Simulation summary

CuZn2SnSe4 in I-42m
functional: r2SCAN+rVV10
bulk modulus: 60 GPa

Cs₈As₂Se in Immm, orthorhombic
functional: HSE
theoretical least direct gap: 1.32 eV
theoretical band gap with spin-orbit coupling: 1.02 eV

Y₃ScO₆ in R3̄, rhombohedral
functional: r²SCAN
gap slope with pressure: 33.0 meV/GPa
theoretical gap slope with log volume: -5.13 eV
theoretical least direct gap slope with log volume: -5.13 eV
hydrostatic bulk modulus: 155 GPa

Ca4Cu2Al3 in C2/m
functional: r²SCAN
elastic constant (C44): 28.7 GPa
elastic constant (C55): 20.8 GPa
elastic constant (C66): 36.2 GPa
elastic constant (C15): -3.3 GPa
elastic constant (C25): -4.2 GPa
elastic constant (C35): 2.8 GPa